Calculated properties

HSE06 predicts that Si substituting for As in CsH6AsC2Se2 in No. 15 (sublattice concentration 1/4) has a computed largest energy gap near the Fermi level of 1.849 eV, a computed gap between the highest occupied and lowest unoccupied levels of 1.640 eV, a total magnetic moment per cell of 1 μB and a maximum local spin moment of 0.276 μB. LDA predicts that Cl substituting for I in Br1 F1 I1 La1 in No. 160 (sublattice concentration 1/7) has a computed largest energy gap near the Fermi level of 2.912 eV and a computed gap between the highest occupied and lowest unoccupied levels of 2.912 eV. HSE06 gives neutral interstitial O in Al4 As3 Ga1 Sb2 in No. 119 (30-site supercell) a computed largest energy gap near the Fermi level of 1.346 eV and a computed gap between the highest occupied and lowest unoccupied levels of 1.346 eV. AM05 gives Al3 Ga1 N6 Sc2 in No. 99 a computed largest energy gap near the Fermi level of 0.603 eV and a computed gap between the highest occupied and lowest unoccupied levels of 0.603 eV. PBEsol predicts that Se substituting for Cl in Ag2ZnCl4 in I-4 (5% Se) has a computed largest energy gap near the Fermi level of 1.560 eV and a computed gap between the highest occupied and lowest unoccupied levels of 0.303 eV. ωB97X gives RaSrBr4 in R-3m a computed largest energy gap near the Fermi level of 9.294 eV and a computed gap between the highest occupied and lowest unoccupied levels of 9.294 eV. PBEsol+D3(BJ) gives Cd3 Mg2 S1 Te4 in No. 8 a computed largest energy gap near the Fermi level of 1.091 eV and a computed gap between the highest occupied and lowest unoccupied levels of 1.091 eV. HLE16 gives ScIn2Al3N6 in Cm a computed largest energy gap near the Fermi level of 2.507 eV and a computed gap between the highest occupied and lowest unoccupied levels of 2.507 eV.